Compound, Space group, Case, Theory, Remark, Total spin moment per cell [μ_B]
CrPt6Au, P4/mmm, "Ga substituting for Au, 1 in 4", r2SCAN+rVV10, doubtful, 10.72
SnNb2MoS8, P3m1, "Ta substituting for Nb (site 2 of 2), 1 in 6", r2SCAN+D3(BJ), doubtful, 4.449